Simulation summary

crystal & functional & remark & result \\
\hline
I4/mmm MoSi2(001) on P4/nmm CuMnAs(100) & r²SCAN+rVV10 & - & separation work 2.38 J/m^2; minimum distance across the interface d$_{min}$ 2.32 Å; contact potential difference 0.278 eV \\
Pm$\bar{3}$m ScRh$_3$ (100)/R$\bar{3}$m NaYS$_2$ (10$\bar{1}$4) junction & r²SCAN+rVV10 & this method failed a lab check: work of separation & separation work 2.16 J/m^2 \\
Cmc21 Al4CO4(110) on Fd-3m Ge(111) & r²SCAN+rVV10 & - & separation work 0.901 J/m^2; minimum distance across the interface d$_{min}$ 1.90 Å; dipole-induced potential shift at the interface 0.209 eV \\
TiAl (101)–Sr-terminated SrHfO$_3$ (010) (orthorhombic perovskite type) interface & r²SCAN+rVV10 & this method failed a lab check: a work of adhesion's change between two substrates & ideal work of separation (W$_{sep}$) 1.16 J/m^2; adhesion work (no more than twice the surface energy of the metal) 1.16 J/m^2; contact angle (CA) 116 degrees \\
Fd$\bar{3}$m LaRu$_2$ (100)/I4$_1$/a BaMoO$_4$ (001) junction & r²SCAN+rVV10 & this method failed a lab check: work of separation & separation work 1.42 J/m^2 \\
C2/m BiSe$_2$ (100)/I$\bar{4}$2d CuInSe$_2$ (110) junction & r²SCAN+rVV10 & - & separation work 0.681 J/m^2; minimum distance across the interface d$_{min}$ 2.42 Å; dipole-induced potential shift at the interface -0.589 eV \\
R$\bar{3}$m PdCoO$_2$ (0001)/Pm$\bar{3}$m TaIr$_3$ (111) junction & r²SCAN+rVV10 & - & separation work 5.77 J/m^2; minimum distance across the interface d$_{min}$ 2.73 Å; contact potential difference -0.733 eV \\
R$\bar{3}$c LaAlO$_3$ (10$\bar{1}$4)/Pm$\bar{3}$m SrTiO$_3$ (110) junction & r²SCAN+rVV10 & - & separation work 3.46 J/m^2; minimum distance across the interface d$_{min}$ 1.90 Å; dipole-induced potential shift at the interface 0.0289 eV \\
Pbcn MgTe$_2$O$_5$ (001)/P4$_2$/nmc ZrO$_2$ (001) junction & r²SCAN+rVV10 & - & separation work 0.391 J/m^2; minimum distance across the interface d$_{min}$ 2.20 Å; dipole-induced potential shift at the interface -1.72 eV \\
P4/mcc NbTe$_4$ (100)/P6$_3$/mmc Ho (10$\bar{1}$0) junction & r²SCAN+rVV10 & - & separation work 3.29 J/m^2; minimum distance across the interface d$_{min}$ 2.84 Å; contact potential difference 1.28 eV \\
Im$\bar{3}$m Li (110)/P$\bar{3}$m1 Ti$_2$O (01$\bar{1}$1) junction & r²SCAN+rVV10 & - & separation work 1.55 J/m^2; minimum distance across the interface d$_{min}$ 1.98 Å; contact potential difference -0.331 eV \\
Pnma PtSi(100) on Fd-3m HfW2(100) & r²SCAN+rVV10 & - & separation work 4.92 J/m^2; minimum distance across the interface d$_{min}$ 2.49 Å; contact potential difference 0.850 eV \\
P6$_3$/mmc Ti$_3$AlC$_2$ (0001)/Fm$\bar{3}$m Cu (111) junction, fit 2 & r²SCAN+rVV10 & - & separation work 4.18 J/m^2; minimum distance across the interface d$_{min}$ 2.45 Å; contact potential difference -0.0925 eV \\
Im$\bar{3}$m Fe (111)/P4/mmm MnIr (110) junction & r²SCAN+rVV10 & - & separation work 4.09 J/m^2; minimum distance across the interface d$_{min}$ 2.35 Å; contact potential difference -1.01 eV \\
Fm$\bar{3}$m TbAs (100)/C2/m CuAl (001) junction & r²SCAN+rVV10 & - & separation work 1.73 J/m^2; minimum distance across the interface d$_{min}$ 2.53 Å; contact potential difference -0.518 eV \\
Pna2$_1$ BiInO$_3$ (010)/F$\bar{4}$3m ZnTe (110) junction & r²SCAN+rVV10 & - & separation work 1.00 J/m^2; minimum distance across the interface d$_{min}$ 1.94 Å; dipole-induced potential shift at the interface -0.292 eV \\
I4$_1$/amd ScVO$_4$ (110)/I4$_1$/amd LuVO$_4$ (110) junction, fit 2 & r²SCAN+rVV10 & - & separation work 2.21 J/m^2; minimum distance across the interface d$_{min}$ 2.14 Å; dipole-induced potential shift at the interface 0.171 eV \\
P$\bar{3}$m1 Rb$_2$PtC$_2$ (10$\bar{1}$0)/Cmc2$_1$ Bi$_2$SiO$_5$ (100) junction & r²SCAN+rVV10 & - & separation work 0.365 J/m^2; minimum distance across the interface d$_{min}$ 2.93 Å; dipole-induced potential shift at the interface -1.65 eV \\
I4/mcm W$_5$Si$_3$ (110)/Fm$\bar{3}$m Ag (110) junction & r²SCAN+rVV10 & - & separation work 2.59 J/m^2; minimum distance across the interface d$_{min}$ 2.65 Å; contact potential difference 0.367 eV \\
R3m InSe (0001)/R$\bar{3}$m MgAl$_2$Se$_4$ (0001) junction & r²SCAN+rVV10 & - & separation work 0.248 J/m^2; minimum distance across the interface d$_{min}$ 3.86 Å; dipole-induced potential shift at the interface 0.0277 eV \\
R$\bar{3}$m KPrS$_2$ (0001)/P6$_3$/mmc Li$_3$P (0001) junction & r²SCAN+rVV10 & - & separation work 0.509 J/m^2; minimum distance across the interface d$_{min}$ 2.52 Å; dipole-induced potential shift at the interface -2.51 eV \\
Fd$\bar{3}$m PrPt$_2$ (110)/Fm$\bar{3}$m Au (111) junction & r²SCAN+rVV10 & - & separation work 2.65 J/m^2; minimum distance across the interface d$_{min}$ 2.59 Å; contact potential difference -1.96 eV \\
P-421m BaS3(001) on P42/mmc PtS(101) & r²SCAN+rVV10 & - & separation work 1.41 J/m^2; minimum distance across the interface d$_{min}$ 2.28 Å; dipole-induced potential shift at the interface -0.215 eV \\
P4$_2$/mnm IrO$_2$ (110)/Fm$\bar{3}$m Al (100) junction & r²SCAN+rVV10 & - & separation work 3.73 J/m^2; minimum distance across the interface d$_{min}$ 1.78 Å; contact potential difference 1.67 eV \\